Simulation summary

FeSe2(010) [Pnnm] on InSb(100) [F-43m] by r2SCAN+rVV10 with HSE06 band edges => valence band offset Ev(FeSe2) − Ev(InSb) -0.64 eV, conduction band offset Ec(FeSe2) − Ec(InSb) 0.85 eV
zinc-blende GeSi (space group F-43m), Ni on Ge's site by HSE06 hybrid DFT (remark: further charges may be stable) => (0/1-) defect level above the top of the valence band 0.47 eV, (0/1-) defect level below the bottom of the conduction band 0.63 eV, (1-/2-) defect level above the top of the valence band 0.89 eV, (1-/2-) defect level below the bottom of the conduction band 0.21 eV
FeV2(PO4)3 (space group P-1) by r2SCAN+U shifted to the HSE06 gap => direct contribution to the absorption coefficient at 589 nm 5.5 per μm
orthorhombic C4H12FNO4Os (space group Aem2) by r2SCAN+rVV10 => EFG tensor eigenvalue Vzz for Os 7.88 ×10²¹ V/m², Os-site field-gradient asymmetry parameter 0.45
hexagonal Ag1 Al1 Au1 (space group P-6m2), Au-197 Mossbauer data by r2SCAN meta-GGA => quadrupole splitting (QS) at the Au site 0.45 mm/s, EFG tensor eigenvalue Vzz for Au 4.24 ×10²¹ V/m², Au-site field-gradient asymmetry parameter 0.00
orthorhombic O8 Rh1 Sr4 Ta1 (space group Cmmm), Ta-site W (W_Ta), under the most favorable growth conditions for the defect by r2SCAN with HSE06 band edges => formation energy (charge +1, Fermi level at VBM) -0.94 eV, formation energy (charge 0, Fermi level at VBM) 1.64 eV, formation energy (charge -1, Fermi level at VBM) 4.66 eV, formation energy (charge -3, Fermi level at VBM) 11.93 eV
monoclinic Gd1 H4 N1 O12 P4 (space group C2/c) by r2SCAN + SOC => m_orb(Gd) for M ∥ [1 0 0.17] 0.014 Bohr magnetons, m_orb(Gd) for M ∥ [0.17 0 1] 0.013 Bohr magnetons
film of ZrO2(100) [P4_2/nmc] on SiO2(10-10) [P3_221] by r2SCAN+rVV10 => minimum interfacial distance 1.62 angstrom
tetragonal Gd2 O6 Se1 (space group I-42m) by r2SCAN + SOC => m_orb(Gd) for M ∥ c 0.017 Bohr magnetons, orbital moment of Gd for a-axis magnetisation 0.014 Bohr magnetons
zeta-Nb2O5, Nb-site Ti (Ti_Nb) by DD-RSH-CAM => (3+/2+) defect level above the top of the valence band 1.40 eV
orthorhombic Cs1 Mg1 Np1 Te3 (space group Cmcm) by r2SCAN+rVV10 => bandgap calculated with spin–orbit coupling (SOC) 0.86 eV
orthorhombic Ba1 Mn1 Te3 Zn1 (space group Cmcm) by r2SCAN + SOC => m_orb(Mn) for M ∥ c 0.025 Bohr magnetons, orbital moment μL of Mn for b-axis magnetisation 0.025 Bohr magnetons
monoclinic Ca1 Cu1 Sc1 Te3 (space group P2_1/m) by HSE06 + SOC => undoped Seebeck coefficient at room temperature -12 μV/K
antiperovskite Sr3GeO (space group Pnma), mobile holes (h⁺) by r2SCAN + SOC (remark: The undoped crystal's own electrons and holes change the coefficient by 10 μV/K or more up to 10¹⁸ per cm³ at 600 K and up to 10¹⁹ at 900 K, and the second set's often at heavier doping and lower temperature too. Those values hang on the gap, and on giving electrons and holes the same relaxation time. r2SCAN usually makes a gap too narrow. HSE06 gives these bands a gap of 0.70 eV) => max. power factor/τ (T = 900 K) 32 ×10¹⁰ W/(m K² s)
monoclinic Br8 Cs1 K2 Os1 (space group P2/m), Os-189 Mossbauer data by r2SCAN+rVV10 => eQV_zz(Os) 25.33 mm/s, EFG tensor eigenvalue Vzz for Os 35.6 ×10²¹ V/m², Os-site field-gradient asymmetry parameter 0.08
cubic Cs1 Hg3 Pd1 (space group Pm-3m) by r2SCAN meta-GGA => EFG tensor eigenvalue Vzz for Hg -53.4 ×10²¹ V/m², Hg-site field-gradient asymmetry parameter 0.00, magnitude of e²qQ/h at the Hg site 499 MHz, position of the highest-frequency peak in the mercury NQR spectrum 250 MHz